Q: What does r2SCAN on HSE06 geometries give for the O$_{\mathrm{C}}$-V$_{\mathrm{Si}}$ complex in 4H-SiC (4H polytype, charge 0, spin 1, on the hexagonal site of C and the quasi-cubic site of Si, about Cs symmetry, nucleus: C with 3 Si at 1.82 to 1.83 Å, 3.3 Å from the atom with the most spin) (remark: in a test radical the isotropic part was over 25% off the all-electron value)?
A: The ¹³C isotropic hyperfine parameter a$_{iso}$ is 76.8 MHz and the dipolar ¹³C hyperfine coupling constant T (A∥ = a$_{iso}$ + 2T) is 19.1 MHz.